Calculated properties

According to r2SCAN+rVV10, Ta5Ge3B (P63/mcm, #193) has a mass density of 13.92 g/cm^3, an energy above the convex hull of competing phases of 9 meV/atom, an E_coh per atom of 7.21 eV per atom and a Fermi-level density of states of 0.42 per eV per atom.
According to r²SCAN, Pt2Tb3Si3 (Cmcm, #63) has a mass density of 10.03 g/cm^3, an energy above the convex hull of competing phases of 4 meV/atom and a Fermi-level density of states of 0.25 per eV per atom.
According to r2SCAN+U, CoCu8Sr15O24 (C2, #5) has a mass density of 5.50 g/cm^3 and an energy above the convex hull of competing phases of 38 meV/atom.
According to r²SCAN, chalcopyrite GaAgSe2 has a mass density of 5.60 g/cm^3, an energy above the convex hull of competing phases of -39 meV/atom and an E_coh per atom of 3.23 eV per atom. Measurements on GaAgSe2 (I-42d) find a density of 5.84 g/cm³ (chalcopyrite, X-ray) and a cohesive energy of 3.651 eV per atom (mass spectrometry).
At the r2SCAN+rVV10 level, InHg2Sb5 (Cm, #8) shows a mass density of 8.12 g/cm^3, an energy above the convex hull of competing phases of 192 meV/atom, an E_coh per atom of 2.12 eV per atom and a Fermi-level density of states of 0.50 per eV per atom.
According to r²SCAN, ordered Ta1.5Nb0.5Co (Imma, #74) has a mass density of 13.29 g/cm^3, an energy above the convex hull of competing phases of 204 meV/atom, an E_coh per atom of 6.58 eV per atom and a Fermi-level density of states of 0.96 per eV per atom.
According to r²SCAN, ordered Mg0.5Hg0.5Te (I-42d, #122) has a mass density of 5.76 g/cm^3, an energy above the convex hull of competing phases of 14 meV/atom and an E_coh per atom of 2.29 eV per atom.
At the r2SCAN+rVV10 level, Ca2AlF7 (Pnma) shows a mass density of 3.16 g/cm^3, an energy above the convex hull of competing phases of 5 meV/atom and an E_coh per atom of 5.57 eV per atom.
At the HSEsol level, CsGe26Te27 (Fm-3m, #225) (without spin polarization) shows a mass density of 6.36 g/cm^3.
At the r2SCAN+rVV10 level, FeSb2 (Pnnm, #58) shows a mass density of 7.98 g/cm^3, an E_coh per atom of 3.45 eV per atom and a Fermi-level density of states of 0.289 per eV per atom. Experimentally, FeSb2 (Pnnm) has a density of 8.27 g/cm³ (marcasite, from X-ray cell).
At the OFR2 level, Ni7Ti3 (C2/m, #12) shows a mass density of 7.88 g/cm^3 and a Fermi-level density of states of 0.57 per eV per atom.
According to r²SCAN, Zr16BePb15O48 (Imm2, #44) has a mass density of 7.69 g/cm^3, an energy above the convex hull of competing phases of 76 meV/atom and an E_coh per atom of 6.13 eV per atom.
At the r2SCAN+rVV10 level, InScTe3 (Cmc21, #36) shows a mass density of 5.43 g/cm^3, an energy above the convex hull of competing phases of 17 meV/atom and an E_coh per atom of 3.76 eV per atom.
According to r2SCAN+rVV10, InCuSiTe4 (I-4, #82) has a mass density of 5.49 g/cm^3, an energy above the convex hull of competing phases of 19 meV/atom and an E_coh per atom of 3.29 eV per atom.
At the r²SCAN level, TaLaSi (P4/nmm, #129) shows a mass density of 8.28 g/cm^3, an energy above the convex hull of competing phases of 40 meV/atom, an E_coh per atom of 6.09 eV per atom and a Fermi-level density of states of 0.47 per eV per atom.
According to r²SCAN, Zn5Fe2 (R-3m, #166) has a mass density of 7.59 g/cm^3, an energy above the convex hull of competing phases of 92 meV/atom, an E_coh per atom of 2.32 eV per atom and a Fermi-level density of states of 0.45 per eV per atom.
According to r2SCAN+rVV10, AlInCd4Hf4 (Cmmm, #65) (without spin polarization) has a mass density of 10.78 g/cm^3, an E_coh per atom of 4.02 eV per atom and a Fermi-level density of states of 0.537 per eV per atom.
At the r²SCAN level, UBa2O3N (Immm, #71) shows a mass density of 7.36 g/cm^3, an energy above the convex hull of competing phases of -28 meV/atom and an E_coh per atom of 6.11 eV per atom.
According to r²SCAN, Ca2Ir2O7 (Imma) has a mass density of 7.20 g/cm^3, an energy above the convex hull of competing phases of -32 meV/atom, an E_coh per atom of 5.30 eV per atom and a Fermi-level density of states of 0.37 per eV per atom.
At the r2SCAN+rVV10 level, Ag3SbSe2S2 (C2, #5) shows a mass density of 5.69 g/cm^3, an energy above the convex hull of competing phases of 44 meV/atom and an E_coh per atom of 3.11 eV per atom.
According to r²SCAN, Nb2FeBa3O9 (P-3m1, #164) has a mass density of 6.44 g/cm^3 and an energy above the convex hull of competing phases of -4 meV/atom.
At the r²SCAN level, OsLaNaH6 (F-43m, #216) shows a mass density of 6.05 g/cm^3, an energy above the convex hull of competing phases of -113 meV/atom and an E_coh per atom of 3.61 eV per atom.
At the r²SCAN level, Heusler AlVCo2 shows a mass density of 6.95 g/cm^3, an energy above the convex hull of competing phases of -81 meV/atom, an E_coh per atom of 4.87 eV per atom and a Fermi-level density of states of 0.28 per eV per atom.
At the r2SCAN+rVV10 level, SnZnCs2Te4 (I-42m, #121) shows a mass density of 5.31 g/cm^3, an energy above the convex hull of competing phases of -6 meV/atom and an E_coh per atom of 2.89 eV per atom.